DFT results

| formula | space group | system | theory | remark | result | lab value |
|---|---|---|---|---|---|---|
| cubic Mn₂Sc₃AlO₈ | No. 212 | - | r2SCAN+U | - | density 4.06 g/cm³; energy above competing phases 16 meV/atom | - |
| monoclinic Ni₁₅Zn₁₂Al₂As₂ | No. 12 | - | r2SCAN | - | formation energy -0.28 eV per atom | - |
| CaLaMgPN4 | I-4 | - | r2SCAN | - | bulk modulus 133 GPa | - |
| cubic Ac₂Hf₂O₇ | No. 227 | - | r2SCAN | - | magnetic moment 0.00 μB per atom | - |
| orthorhombic Nb₂SnB₃ | No. 65 | - | r2SCAN | - | shear modulus 85 GPa; Young's modulus 217 GPa | - |
| galena (PbS) | No. 225 | - | vdW-DF3-opt2 | - | formation energy -0.60 eV per atom | formation enthalpy -24 kcal/mol (galena, 298 K) |
| tetragonal AgBeAuO₄ | No. 129 | - | r2SCAN+rVV10 | - | density 7.52 g/cm³; cohesive energy 4.12 eV/atom | - |
| Os4GeSi3 | R-3m | - | r2SCAN | - | magnetic moment 0.00 μB per atom | - |
| (010)-oriented orthorhombic Mn₈Ir₉Au₅Al₄ surface | No. 65 | - | r2SCAN | on (010), next to Au | barrier to splitting gaseous H2O in r2SCAN 1.75 eV; energy of H2O's fragments side by side in r2SCAN 1.10 eV | - |
| orthorhombic TiMnP | No. 62 | - | r2SCAN | - | density 5.73 g/cm³; energy above competing phases -90 meV/atom; cohesive energy 4.83 eV/atom; states at Fermi level 0.21 per eV per atom | - |
| Ca7Ag24BeF48 | Cm | - | r2SCAN | the magnetic order is undecided | magnetic moment 0.10 μB per atom | - |
| hexagonal Zr₅Si₃O | No. 193 | - | r2SCAN | - | shear modulus 104 GPa; Young's modulus 256 GPa | - |
| triclinic TlCu₁₅Ga₁₆Te₃₂ | No. 1 | - | HSEsol | - | magnetic moment 0.00 μB per atom | - |
| W4SeS7 | P63mc | - | HSE06 | - | calculated least direct gap 2.16 eV; calculated band gap with spin-orbit coupling 1.66 eV | - |
| monoclinic Li₄TlBiO₆ | No. 13 | - | r2SCAN | - | formation energy -1.51 eV per atom | - |
| rhombohedral Ca₆Zr₇Tc(BO₃)₁₄ | No. 148 | - | r2SCAN | - | calculated band gap 2.24 eV | - |
| MgIn2SeS3 | P41 | - | HSE06 | - | calculated least direct gap 1.76 eV | - |
| Rb2SnO3 | Cmcm | (311) surface | r2SCAN | - | surface energy 0.49 J/m² | - |
| monoclinic Hf₅W₃O₁₉ | No. 5 | - | HSE06 | - | calculated least direct gap 3.82 eV | - |
| (100)-oriented B1 SrTe surface | - | - | the study of adsorption in HSE06 (starting from r2SCAN+rVV10's structures) | - | adsorption energy of O by HSE06 1.50 eV; adsorption energy of S by HSE06 0.46 eV; adsorption energy of O less that of S by HSE06 1.04 eV | - |
| hexagonal Ni₂Cu₂Zn₃Sn | No. 194 | - | RPBE | −0.34 eV on another face | adsorption energy of H by RPBE -0.12 eV | - |
| trigonal HfSeS | No. 164 | - | r2SCAN | - | bulk modulus 26 GPa | - |
| tetragonal AgZnSn₂As₄ | No. 82 | - | r2SCAN | - | shear modulus 18 GPa; Young's modulus 48 GPa | - |
| trigonal YPtAsO₆ | No. 163 | - | HSE06 | - | calculated least direct gap 4.33 eV | - |